Simulation summary

formula	space group	system	method	remark	result
Ge3SSeTe	P3m1	2D slab, 2 layers	rev-vdW-DF2	doubtful	work function 6.01 eV
(110) Hf2PtCu surface	P4/mmm	4.7 Å film	RPBE	-	calculated band gap 0.00 eV